DFT results

r²SCAN+rVV10 predicts that Au1 Cl4 Tl1 [C2/c, monoclinic] has a density of 5.54 g/cm³, an energy above competing phases of 41 meV/atom and a cohesive energy of 2.66 eV/atom.
anisotropic Eliashberg theory in PBEsol predicts that Ru1 Zr3 [P4/mmm, tetragonal] has a superconducting temperature by anisotropic Eliashberg theory of 1.9 K.
DFT-r2SCAN predicts that Al1 B2 Lu1 O6 [C2/c, monoclinic] has an electronic permittivity by r2SCAN of 3.38.
r²SCAN+rVV10 predicts that huntite-type YSc<sub>3</sub>(BO<sub>3</sub>)<sub>4</sub> has a density of 3.56 g/cm³, an energy above competing phases of 23 meV/atom and a cohesive energy of 7.14 eV/atom.
DFT-r2SCAN predicts that Ba2 H3 N3 Sr1 [I4mm, tetragonal] has a net moment of 0.00 μB per atom.
r²SCAN with spin-orbit coupling gives Ca1 Ge2 P2 [R-3m, rhombohedral] a band gap by r2SCAN with spin-orbit coupling of 0.00 eV.
DFT-r2SCAN gives RbK2(SeO3)F [Cm] an energy of formation of -1.92 eV per atom.
DFT-r2SCAN predicts that Ca3 Mg1 N4 Ti1 [P-1, triclinic] has a net moment of 0.00 μB per atom.
r²SCAN+rVV10 gives Hf2ZrN3I3 [Pmmn] a density-of-states mass of the electrons of 1.23 mₑ, an electron mass in the lightest direction of 0.30 mₑ, an electrons' distance to the next band at their edge of 1.50 eV, a density-of-states mass of the holes of 0.68 mₑ, a hole mass in the lightest direction of 0.18 mₑ and a hole mass in the heaviest direction of 1.73 mₑ.
r²SCAN, of the electrons alone, at long wavelengths predicts that β-Hg(IO<sub>3</sub>)<sub>2</sub> has a birefringence of 0.206 and a refractive index of 2.092.
DFT-r2SCAN gives La4 N2 O2 Se1 [R3m, rhombohedral] a largest coupling of a shear thickness vibration of 54.7 %.
DFT-r2SCAN gives AgNO3·H2O [C2] a mean electron mass of 1.07 electron masses.
DFT-r2SCAN predicts that Ac2 Cs1 Cu1 S4 [Cmcm, orthorhombic] has a net moment of 0.00 μB per atom.
DFT-r2SCAN predicts that MgNi4Be3 [P4/mmm] has an energy of formation of -0.35 eV per atom.
r²SCAN+U+rVV10 gives delafossite AgCrO2 [R-3m] a mean electron mass of 0.86 electron masses.
When Ag1 Bi1 Pb1 Se3 (cubic, Fm-3m) is measured, the band gap is 0.48 eV. DFT-HSE06 gives Ag1 Bi1 Pb1 Se3 [P3m1, trigonal] a calculated least direct gap of 0.93 eV.
r²SCAN+rVV10, averaged at 300 K predicts that Cl6 Mn1 Tc1 Tl2 [C2/m, monoclinic] has a mean hole mass of 3.94 mₑ.
DFT-r2SCAN gives B2 K1 Na1 O4 [R3, rhombohedral] (remark: without LO-TO splitting) a top optical phonon of 1560 cm⁻¹.
r²SCAN+D4 gives Hf1 S1 Se1 [R3m, rhombohedral] a density of 6.47 g/cm³ and an energy above competing phases of 7 meV/atom.
r²SCAN+rVV10 gives Au3 Rh1 Sn4 [P2/m, monoclinic] an energy of formation of -0.23 eV per atom.
DFT-r2SCAN predicts that As1 K1 Mg1 [P4/nmm, tetragonal] has a calculated band gap of 1.79 eV.
r²SCAN+rVV10 gives Br4 Cl1 O3 Y1 [P-1, triclinic] (remark: without LO-TO splitting) a top optical phonon of 909 cm⁻¹.
r²SCAN+rVV10, for the best-conducting or the mean polarisation predicts that Cu1 Mg1 Rh1 Sn1 [F-43m, cubic] has an energy of the lowest plasmon for the best-conducting or the mean polarisation of 16.66 eV.
DFT-r2SCAN gives LiSrH2I [P4mm] a calculated band gap of 4.06 eV.